Simulation summary

According to LAK ΔSCF on r2SCAN geometries, amorphous indium gallium oxide with an atomic In:Ga ratio of 2:1 (non-defective cell, melt-quench realization 7) (remark: such values missed their lab check; a learned potential made the glass) has a change in the mean binding-energy difference O 1s less In 3d (relative to crystalline In2O3) of -0.01 eV and a change in the mean binding-energy difference O 1s less Ga 2p (relative to crystalline β-Ga2O3) of -0.49 eV.

According to LAK ΔSCF on r2SCAN geometries, amorphous indium zinc oxide with an atomic In:Zn ratio of 5:1 (non-defective cell, melt-quench realization 3) (remark: such values missed their lab check; a learned potential made the glass) has a change in the mean binding-energy difference O 1s less In 3d (relative to crystalline In2O3) of -0.15 eV and a change in the mean binding-energy difference O 1s less Zn 2p (relative to crystalline ZnO) of -0.56 eV.